Computed values

crystal  symmetry  method  magnetization M [μB/atom]
LuZn  Pm3̄m, #221  DFT-LDA  0.00